Computed values

Formula, Functional, Remark, ΔE_ST (singlet minus triplet) [kJ mol⁻¹]
gaseous Rh(CH3S)Cl2, ωB97M-V//ωB97X-D3(BJ), "the singlet is spin-contaminated, so the true gap may be twice this", 18.6